formula & symmetry & case & theory & remark & result \\
\hline
titanium tantalum antimonide Ti₅TaSb₂ & P4̄m2, no. 115 & - & PBEsol+DMFT & - & long-time d-shell moment in the paramagnet (maximum over sites) 0.301 Bohr magnetons; largest equal-time local magnetic moment of any d shell 1.685 Bohr magnetons; quasi-particle mass in units of the bare band mass 1.253 \\
MoS3 & Pnma & +1.2% biaxial strain in the (001) plane & DFT-HSE06 & - & computed lowest direct band-gap energy E_dir 1.962 eV \\
Ba₂PbBr₃I₃ & P6̄2c, no. 190 & - & DFT-HSE06 & - & energy relative to the P6̄2m ordering -3.536 meV/atom \\
GeSiO₄ & I4₁md, no. 109 & -3% (001) biaxial strain & DFT-HSE06 & - & computed energy band gap 5.74 eV \\
WCu intermetallic & Pmma, no. 51 & - & DFT-r2SCAN & - & formation energy 0.38 eV atom⁻¹ \\
TlHCl₂ & P2₁/m, no. 11 & - & r²SCAN+rVV10 & doubtful: it relaxed to a cell whose proportions differ from the given one's by over 8% & electron band mass 0.53 mₑ \\
C15 HfW2 & Fd-3m & - & DFT-HSE06 & - & lowest q = 0 optical phonon frequency ν_opt (minus sign if imaginary) 135.5 1/cm \\
CdGa₄Sb₄Se & R3m, no. 160 & - & PET-MAD-S 1.6 (machine-learned potential) & - & formation energy -0.33 eV atom⁻¹ \\
titanium vanadium tin sulfide TiVSn₂S₈ & P3̄m1, no. 164 & -2.4% (0001) biaxial strain & DFT (LDA) & - & computed energy band gap 0.00 eV \\
white tin (tin) & - & - & DFT-PBEsol & - & electronic density of states near the Fermi level (within about 0.2 eV) 0.467 states/eV per atom; avg. Fermi velocity vF 12.85 10⁵ m/s; relative energy (diamond lattice taken as zero) -26.73 meV/atom \\
scandium bismuth antimonide Sc₂BiSb & P3m1, no. 156 & P3m1-ordered, unlike-pair fraction 12% & DFT-HSE06 & - & electronic density of states near the Fermi level (within about 0.4 eV) 0.148 states/eV per atom \\
MnFe₂PdCo₂ intermetallic & P4mm, no. 99 & - & DFT-PBEsol & doubtful: it relaxed to a cell whose proportions differ from the given one's by over 8% & transverse acoustic velocity vT in polycrystalline form 3.063 km/s; θD^el 445.8 K \\
Ta₅Mn₄Ni intermetallic & P4/mmm, no. 123 & - & DFT-PBEsol & - & bulk elastic modulus 251 GPa \\
CdSnO2 & Pmm2 & at 8 GPa & r²SCAN+D3(BJ) & - & electron band mass 0.28 mₑ \\
Al6MoO12 & R-3 & - & DFT-r2SCAN & - & mean atomic volume 9.0 Å^3/atom \\
SiGe5O12 & Cm & at 6 GPa & DFT-r2SCAN & - & mean atomic volume 12.6 Å^3/atom \\
C6H14N2Te10 & P-1 & - & rVV10 & - & bulk elastic modulus 15 GPa \\
Co3Pt2 & P-3m1 & +1.5% biaxial strain in the (0001) plane & AM05 & - & electronic density of states near the Fermi level (within about 0.2 eV) 1.065 states/eV per atom; electron spin polarization in an energy window around EF -39.84 %; maximum spin magnetic moment on a single atom 1.839 Bohr magnetons \\
Pb2MgSn3S6 & C2/m & - & DFT-PBEsol & - & median energy of optical excitations 2.585 eV \\
C₈H₄Cl₂N₂ & C2/c, no. 15 & pressurized to 4 GPa & r²SCAN+D3(BJ)-ATM & - & electron band mass 2.64 mₑ \\
MoWRh₂Co₄ intermetallic & Amm2, no. 38 & - & DFT-PBEsol & - & mean atomic volume 12.1 Å^3/atom \\
Ti₃NbAl₈ intermetallic & Cm, no. 8 & - & revTPSS & doubtful: it includes the strain energy of another functional's geometry & formation energy -0.43 eV atom⁻¹ \\
rubidium lithium gold hydride Rb₂LiAuH₆ & I4/mmm, no. 139 & - & DFT-HSE06 & - & electron band mass 0.89 mₑ \\
barium gallium oxide BaGa₄O₇ & Pmn2₁, no. 31 & +0.5% (001) biaxial strain & r²SCAN-L & - & computed lowest direct band-gap energy E_dir 3.128 eV \\